DFT results

Calculations on a Zn atom (bonded to 4 O; 3.72 Å from the defect) at interstitial H (charge -1; as H on metal; nearest metals Zn at 1.7 Å, Zn at 1.7 Å, Zn at 2.6 Å, Zn at 2.8 Å and Zn at 3.3 Å) in non-crystalline InGaZnO<sub>4</sub> with HSE06 on r2SCAN geometries (remark: such values missed their lab check; a learned potential made the glass; usually not the lowest form at this charge; includes a lasting rearrangement of the glass) yield a QCC C_Q for Zn-67 of 34.1 MHz.